DFT-r2SCAN run on tetragonal ZnCdGe2P4 (No. 82) finished: ⟨q_Bader⟩(Cd) = 0.61 e, ⟨q_Bader⟩(Zn) = 0.68 e, ⟨q_Bader⟩(Ge) = 0.78 e, ⟨q_Bader⟩(P) = -0.71 e